bare TiN(100) versus amorphous SiO2 with 4.1 OH per nm², initial uptake of RuO4 after the inhibitor isopropanol (100 Pa; a layer with a one-molecule gap in each cell wherever it stays), precursor at 10 Pa / transition-state theory on rev-vdW-DF2//r2SCAN+rVV10 (no better than guessing on published processes) (remark: this method missed its lab check on sticking probabilities; first steps on ideal surfaces, not a film's selectivity; one patch of a glass that a learned potential made; the limits are for a further step that takes 1 s or no time; the slab has a lower form; this approach missed its lab check on selectivity; uptake on SiO2 is rough; uptake on TiN(100) is rough) / lower bound on log10 of the TiN(100):SiO2 uptake-rate ratio at 150 °C 12.2 / lower bound on log10 of the TiN(100):SiO2 uptake-rate ratio at 250 °C 10.7 / lower bound on log10 of the TiN(100):SiO2 uptake-rate ratio at 350 °C 9.6 / upper limit of the base-10 logarithm of the uptake rate on TiN(100) relative to SiO2 at 150 °C 24.7 / upper limit of the base-10 logarithm of the uptake rate on TiN(100) relative to SiO2 at 250 °C 23.1 / upper limit of the base-10 logarithm of the uptake rate on TiN(100) relative to SiO2 at 350 °C 21.9